Simulation summary

ZrO2 (polar orthorhombic, No. 29) doped with Ca and Nb on 3.12% and 6.25% of the cation sites respectively, cell relaxed to zero stress, single Zr29Nb2CaO64 SQS, all units switched together via the tetragonal structure by DFT-LDA (remark: not checked against measurements) -> total energy change on polarization reversal with the dopant configuration frozen -2.9 meV per formula unit, spontaneous polarisation along c, taken as half the switched charge 56.8 μC/cm²
the gas-phase ion-pair formation e⁻ + BMe2(CH2Ph) → BMe2⁺ + CH2Ph⁻ + e⁻ by r2SCAN-D4//ωB97X-D3(BJ) (remark: not checked against measurements) -> 0 K thermochemical threshold energy 8.84 eV
periclase (MgO), magnesium-site sodium paired with magnesium-site boron (Na_Mg–B_Mg), charge +1, spin 1/2, about C1 symmetry, nucleus: Mg with 6 O at 2.02 to 2.15 Å, 2.02 Å from the atom with the most spin by r2SCAN on HSE06 geometries -> atomic spin population (Voronoi partitioning) -0.005 electrons
TiSi2O6 in the amorphous state, one H2O molecule, at one cell's bottleneck, in a ring of 1 Ti, 5 Si and 6 O atoms, centred 1.7 Å from the nearest atom of the undisturbed glass, closest contact H to O 1.68 Å, at the transition state by r2SCAN+rVV10 (remark: a learned potential made the glass) -> QTAIM charge of the molecule 0.01 e, max. bond length (molecule) 0.983 Å, largest single-atom displacement of the glass network 0.79 Å, host strain energy 1.26 eV
PtAl [P2_13, no. 198], free-standing 1.22 nm thick (100) film, 10 at. layers, each face Al/Pt-term. and cut 0.92 Å above next Al/Pt layer, ordered N(ads) on top face, 4.2 at./nm², T = 300 K, I ∥ lower-conductance in-plane <100> by PBEsol on rescaled r2SCAN geometries (remark: not checked against measurements) -> ballistic conductance divided by width (Gb/W) 3.44 G₀/nm, ballistic conductance per unit area 0.219 ×10¹⁵ S/m², ratio of ballistic conductance per cross-sectional area to that of the bulk 1.05, conductivity relative to bulk at the same constant relaxation time 0.766, ballistic conductance ratio G/G_clean (same crystallographic direction) 0.689
bare GaN(10-10), ordered monolayer of the carboxylic acid C7HF5O2 (R-COOH → RCOO* + H*, R = pentafluorophenyl, H* on a surface anion) by optB88-vdW on rev-vdW-DF2 geometries (remark: not checked against measurements; a small difference, which magnifies errors) -> reaction energy per additional molecule as coverage goes from 2.43 to 3.04 nm⁻² (negative if favourable) -4.2 eV, reaction energy per additional molecule as coverage goes from 3.04 to 4.06 nm⁻² (negative if favourable) -3.3 eV
Si_C near the nitrided SiO2/4H-SiC(11-20) heterointerface, 4H-SiC side of interface 2, depth 2.1 Å, site with 4 Si neighbors by HSE06 hybrid DFT (remark: one site in one model) -> net spin polarization N↑ − N↓ in charge state +2 0.00 μB, shortest bond distance from the Si atom, to a neighbouring O, charge state +2 1.979 Å, IAO charge on the silicon atom (q = +2) 0.19 e
V_O in amorphous In-Hf-Zn-O (In:Hf:Zn = 3:1:2 at. ratio) by HSE06 (relaxed in HSE06) (remark: a learned potential made the glass; not checked against measurements; the RPA puts such levels lower in energy; some of its traps are shallow in r2SCAN, and may ionise in a larger cell; leaves out sites that trap nothing; at some sites another trap is over 1 eV lower) -> site-to-site standard deviation of the +2/0 thermodynamic transition level 0.51 eV, site-to-site standard deviation of the ε(+2/0) charge-transition level, both charge states at the same site 0.38 eV